## Pt<sub>3</sub>B (space group P6<sub>3</sub>22)
r2SCAN results
average Bader charge of Pt: -0.16 e
average Bader charge of B: 0.49 e

## Rh<sub>4</sub>Ir<sub>3</sub>Zn (space group C2/m)
r2SCAN results
mean imaginary part of the interband dielectric function from 800 to 2500 nm: 115

## C<sub>27</sub>H<sub>29</sub>NO<sub>6</sub>S (space group P1)
r2SCAN+rVV10 results
average Bader charge of C: 0.14 e
average Bader charge of H: 0.07 e
average Bader charge of O: -1.21 e
average Bader charge of N: -1.11 e
average Bader charge of S: 2.59 e

## Nb<sub>2</sub>Rh<sub>2</sub>GaBi (space group I-42d)
HSE06 results
theoretical bandgap energy: 1.06 eV

## CaLaFeSnO6 (space group Pc)
r2SCAN+U results
V<sub>zz</sub>(Ca): -2.32 ×10²¹ V/m²
electric field gradient asymmetry η at the calcium nucleus: 0.10
abs(C<sub>Q</sub>) for Ca: 2.29 MHz
maximum calcium nuclear quadrupole resonance (NQR) frequency: 0.489 MHz
V<sub>zz</sub>(La): -12.3 ×10²¹ V/m²
electric field gradient asymmetry η at the lanthanum nucleus: 0.31

## Sc<sub>4</sub>MgAu<sub>5</sub> (space group P4/mmm)
r2SCAN results
DOS at the Fermi level (SOC included): 0.53 per eV per atom

## Sc<sub>2</sub>RuGaC (space group P4/mmm)
r2SCAN results
Sc-3d N(E<sub>F</sub>) per eV per Sc atom: 0.48
Ru-4d N(E<sub>F</sub>) per eV per Ru atom: 0.77
Ga-4s N(E<sub>F</sub>) per eV per Ga atom: 0.065
Ga-4p N(E<sub>F</sub>) per eV per Ga atom: 0.32
C-2p N(E<sub>F</sub>) per eV per C atom: 0.16

## Y<sub>8</sub>Sn<sub>3</sub>BiTe<sub>4</sub> (space group R-3m)
r2SCAN+rVV10 results
enthalpy of formation: -1.33 eV atom⁻¹

## Zr<sub>2</sub>MnIr (space group P4/mmm)
r2SCAN results
avg. Bader vol. (Zr): 14.9 Å^3
avg. Bader vol. (Mn): 19.2 Å^3
avg. Bader vol. (Ir): 23.7 Å^3

## RbKSn2Sb2 (space group P3m1)
r2SCAN with spin–orbit coupling results
valence-band spin splitting Δ<sub>v</sub>: 110 meV
spin splitting of the conduction band: 13 meV
coefficient α of the linear-in-k spin splitting in the conduction band: 0.75 eV Å

## CuPd<sub>2</sub>PtO<sub>6</sub> (space group Cmmm)
r2SCAN+U results
DOS at the Fermi level (SOC included): 0.15 per eV per atom

## IrCuIn<sub>2</sub> (space group Amm2)
r2SCAN results
number of electrons in occupied 5p states per In atom: 2.1
occupied In 5p band center relative to the Fermi level: -3.99 eV